DFT results

crystal	system	theory	remark	result
aqueous-phase Si-N cleavage by HF + HCl in Si(NH2)F2-NHSiH3 (SiN cluster model)	3 further explicit waters, etchant at 1 mol/L, its parts already together, associative path	ωB97M-V/SMD//B3LYP-D4	this method missed its lab check; the change with temperature is unreliable; probably overstates the barrier, as another protonated group would leave first; ωB97M-V's Si-N barriers are far below those from measured etch rates	largest free energy barrier at 80 °C measured from the reactants or any preceding minimum 61.0 kJ/mol; decadic logarithm of the Eyring–Polanyi rate per bond in s⁻¹ at 80 °C with the pre-formed etchant complex at 1 mol dm⁻³ 3.8
the aqueous cleavage of the Nb-N bond of NbO(OH)2-NHNbO(OH)2 (a cluster model of the oxidised surface of a nitride of Nb) by H3PO4	3 further explicit waters, etchant at 1 mol/L, a path on which the metal first binds the new group	ωB97M-V/SMD//B3LYP-D4	this method missed its lab check; the change with temperature is unreliable; the metal has fewer neighbors than in many solids, so may react far more easily than its film; the metal may hold too few waters; ωB97M-V's barriers on metals are below measured ones; forms with a further bridge, which can be much lower, were left out	largest free energy barrier at 80 °C measured from the reactants or any preceding minimum 29.0 kJ/mol; log10(k_Eyring/s⁻¹) per bond at 80 °C with 1 mol/L etchant 8.6; largest free energy barrier at 160 °C measured from the reactants or any preceding minimum 29.2 kJ/mol; log10(k_Eyring/s⁻¹) per bond at 160 °C with 1 mol/L etchant 9.4
cleavage of the Si–Si bond in the Si cluster model SiH(SiH3)2-SiH3 by aqueous F⁻	no further explicit waters, etchant at 1 mol/L, associative path	ωB97M-V/SMD//B3LYP-D4	this method missed its lab check; the change with temperature is unreliable; rough, as its top isn't a saddle; with so few waters the barrier may be far off	largest free energy barrier at 80 °C measured from the reactants or any preceding minimum 62.9 kJ/mol; log10(k_Eyring/s⁻¹) per bond at 80 °C with 1 mol/L etchant 3.6
reaction Si(C(CH3)3)(OH)2-OSiH3 + HF2⁻ in water that cleaves the Si-O bond (cluster model of low-k film or silane monolayer)	3 further explicit waters, etchant at 1 mol/L, associative path	ωB97M-V/SMD//B3LYP-D4	this method missed its lab check; the change with temperature is unreliable	largest free energy barrier at 80 °C measured from the reactants or any preceding minimum 82.5 kJ/mol; log10(k_Eyring/s⁻¹) per bond at 80 °C with 1 mol/L etchant 0.7